Simulation summary

Compound; Case; Method; Remark; Isotropic hf interaction constant a of ⁶⁹Ga [MHz]; Dipolar hyperfine coupling T(⁶⁹Ga) (A∥ = A_iso + 2T) [MHz]
gallium nitride (GaN); N interstitial neighboring a B dopant on a Ga site, charge 0, spin 1/2, about Cs symmetry, nucleus: Ga with 5 N at 1.98 to 2.17 Å, 2.17 Å from the atom with the most spin; DD-PBE0 on HSE06 geometries; the isotropic part lacks core polarization; -21.9; -1.12